First-principles data

1. (10-11)-oriented Ag2AlGaO4 surface (P-3m1, no. 164), terminated by a half-occupied layer of Ga, with O beneath: r2SCAN energy of filled surface states above the top of the valence band 0.21 eV, unoccupied surface-state depth (E_c − E_ss) 0.23 eV, directionally averaged tensile surface stress 0.4 N/m
2. (10-1)-oriented C5H3ClCuNS surface (P21/c, no. 14), H-terminated, with SCl, H and C beneath, from the bulk band edges: r2SCAN+rVV10 electron affinity 3.2 eV
3. (110)-oriented spinel zinc aluminum selenide surface, terminated by a half-occupied layer of Se, with a half-occupied layer of Al, a half-occupied layer of Se and ZnAlSe2 beneath: r2SCAN specific surface energy 0.7 J/m^2
4. InGaZnO4 (P2/m), N on O's site next to Si on Ga's site, an ordered alloy: HSE06 μ_spin(q = +3) 1 Bohr magnetons, μ_spin(q = +2) 0 Bohr magnetons, μ_spin(q = +1) 1 Bohr magnetons, μ_spin(q = 0) 0 Bohr magnetons